{"compound": "barium lead tin oxide Ba2PbSnO6", "space_group": "Fm-3m", "method": "MACE-MPA-0+D3(BJ) (machine-learned potential)", "shear modulus (Hill average) [GPa]": 70.92, "Young's modulus (Hill average) [GPa]": 179.8, "elastic constant C11 [GPa]": 242.9, "elastic constant C12 [GPa]": 72.30, "elastic constant C44 [GPa]": 62.68, "Poisson's ratio (Hill average)": 0.268}